Simulation summary

Q: What does r²SCAN give for Al2CS (P-4m2)?
A: The lattice constant a is 3.441 Å, the lattice constant c is 5.124 Å, the density is 2.684 g/cm³, the mean distance to the nearest neighbour is 2.066 Å, the shortest distance from S to its first shell of neighbours is 2.346 Å and the longest distance from S to its first shell of neighbours is 2.346 Å.

Task: estimate the r²SCAN result for TlPF4 (C2, No. 5).
Answer: volume 18.1 Å³/atom

Q: What does HSE06 give for Sr2Sn3O8 (C2/m, No. 12)?
A: The volume is 14.9 Å³/atom.

Task: estimate the AM05 result for BeCdSn2Sb2As2 (Fmm2).
Answer: calculated band gap 0.00 eV

Task: estimate the BLYP result for Ti6BSi2 (P-62m, No. 189).
Answer: density of states within about 0.2 eV of the Fermi level 0.796 states/eV per atom

Q: What does PBEsol give for calcium metatantalate (CaTa2O6) (P-31m, No. 162)?
A: The mean electron mass is 1.32 m_e.

Q: What does HSE06 give for Ga2NAs (P-4m2)?
A: The volume is 16.3 Å³/atom.

Task: estimate the LC-ωPBE result for Pb4STe3 (C2/m, No. 12).
Answer: calculated smallest direct gap 4.783 eV

Q: What does LAK give for InGa4As3Sb2 (R3m, No. 160)?
A: The density of states within about 0.2 eV of the Fermi level is 0.016 states/eV per atom.

Q: What does PBEsol give for spinel MgV2O4 (Fd-3m) (+1.6% uniaxial strain along [001]) (remark: not the ground state)?
A: The net moment is 0.54 μB/atom.

Q: What does LDA give for silver ferrite (AgFeO2) (I-42d, No. 122)?
A: The net moment is 0.00 μB/atom.

Q: What does PBEsol give for ZrCuGa (F-43m, No. 216)?
A: The volume is 17.2 Å³/atom.

Task: estimate the PET-OMat-S (machine-learned potential) result for ScZn5 (F-43m, No. 216).
Answer: lowest optical phonon at the zone centre (negative if imaginary) 71.62 cm⁻¹

Q: What does PET-OMat-S (machine-learned potential) give for Mg3Zn3S2Te3Se (Cm, No. 8) (+2% axial strain along [010] at fixed cross-section)?
A: The energy relative to the unstrained cell is 2.492 meV/atom and the uniaxial stress, positive in tension is 1.456 GPa.

Q: What does PBEsol give for MgHfO3 (Cmcm)?
A: The highest zone-centre vibration of the computed cell is 689.3 cm⁻¹.

Task: estimate the PBEsol result for ErInCu4 (F-43m).
Answer: net moment 0.45 μB/atom